First-principles data

zircon-type hafnium silicate, B_{Si}–Vac_{O} complex, charge state +1, Cs symmetry by RPBE at r2SCAN's lattice → ⟨d(B–O)⟩ over 3 O neighbors of the defect B 1.391 Å
bromellite (beryllium oxide), B_{Be}, charge state -1, Cs symmetry by DFT (r2SCAN) → ⟨d(B–O)⟩ over 3 O neighbors of the defect B 1.541 Å, net integrated spin magnetization 0 μ_B